## NiNbSe5 (Cmcm, #63)
r²SCAN+rVV10 results
average imaginary part of the interband relative permittivity (800–2500 nm): 22

## Hg2K6O (Fm-3m, #225)
DFT (r2SCAN) results
average imaginary part of the interband relative permittivity (800–2500 nm): 13

## LaNiSb (P-6m2)
DFT (r2SCAN) results
average imaginary part of the interband relative permittivity (800–2500 nm): 18

## Ni5TiSi (P4/mmm, #123)
DFT (r2SCAN) results
average imaginary part of the interband relative permittivity (800–2500 nm): 33